Task: estimate the HSE06 result for Cd2CuGaTe4 (space group I-4, No. 82).
Answer: calculated band gap 1.3 eV

Task: estimate the G0W0 with spin-orbit coupling result for Ca7CdSn16O40 (space group Fmm2).
Answer: calculated band gap 3.5 eV